Computed values

Al(N(CH3)2)2Cp on the Al-terminated Ni2Al3(10-11) surface was studied in rev-vdW-DF2 (remark: an adsorbate's ring lies on the surface, and has nearly left its metal), where its longest C–C bond in the adsorbed species equals 1.58 Å.